unmodified aluminum (111), ordered monolayer of the carboxylic acid C5H10O2 (R-COOH → RCOO* + ½ H2, R = butyl), 4.15 × 10¹⁴ molecules/cm², 2 per cell by optB88-vdW on rev-vdW-DF2 geometries (remark: not checked against measurements; noisy by about 0.05 eV) -> bare-substrate work function 4.21 eV